Computed values

When LaScSb2 in R-3m is calculated with r2SCAN+rVV10, the states at the Fermi level per eV per atom of its element (La 5d) is 0.16, the states at the Fermi level per eV per atom of its element (La 4f) is 0.033, the states at the Fermi level per eV per atom of its element (Sc 3d) is 0.13, the states at the Fermi level per eV per atom of its element (Sb 5s) is 0.001 and the states at the Fermi level per eV per atom of its element (Sb 5p) is 0.093.
We ran r2SCAN meta-GGA on Ba3MgGa3 in P63/mmc and found that its states at the Fermi level per eV per atom of its element (Ba 5d) is 0.49, its states at the Fermi level per eV per atom of its element (Ga 4s) is 0.013 and its states at the Fermi level per eV per atom of its element (Ga 4p) is 0.43.
We ran r2SCAN meta-GGA on PrPtSn in Pnma and found that its states at the Fermi level per eV per atom of its element (Pr 5d) is 0.64, its states at the Fermi level per eV per atom of its element (Pt 5d) is 0.26, its states at the Fermi level per eV per atom of its element (Sn 5s) is 0.035 and its states at the Fermi level per eV per atom of its element (Sn 5p) is 0.48.
We ran r2SCAN meta-GGA on Sc3GaTe2 in C2/m and found that its states at the Fermi level per eV per atom of its element (Sc 3d) is 0.27, its states at the Fermi level per eV per atom of its element (Ga 4s) is 0.001, its states at the Fermi level per eV per atom of its element (Ga 4p) is 0.26, its states at the Fermi level per eV per atom of its element (Te 5s) is 0.001 and its states at the Fermi level per eV per atom of its element (Te 5p) is 0.060.
When ZrGa2Al3 in C2/c is calculated with r2SCAN meta-GGA, the states at the Fermi level per eV per atom of its element (Zr 4d) is 0.73, the states at the Fermi level per eV per atom of its element (Ga 4s) is 0.066, the states at the Fermi level per eV per atom of its element (Ga 4p) is 0.19 and the states at the Fermi level per eV per atom of its element (Al 3p) is 0.18.
When BaCuTe2S4 in I-42m is calculated with r2SCAN meta-GGA, the states at the Fermi level per eV per atom of its element (Ba 5d) is 0.055, the states at the Fermi level per eV per atom of its element (Cu 3d) is 0.36, the states at the Fermi level per eV per atom of its element (Te 5s) is 0.058, the states at the Fermi level per eV per atom of its element (Te 5p) is 0.70 and the states at the Fermi level per eV per atom of its element (S 3p) is 0.33.
We ran r2SCAN meta-GGA on AuSi in C2/m and found that its states at the Fermi level per eV per atom of its element (Au 5d) is 0.018 and its states at the Fermi level per eV per atom of its element (Si 3p) is 0.085.
We ran r2SCAN+rVV10 on RbK2SnSb3 in Cm and found that its states at the Fermi level per eV per atom of its element (Sn 5s) is 0.002, its states at the Fermi level per eV per atom of its element (Sn 5p) is 0.010, its states at the Fermi level per eV per atom of its element (Sb 5s) is 0.003 and its states at the Fermi level per eV per atom of its element (Sb 5p) is 0.025.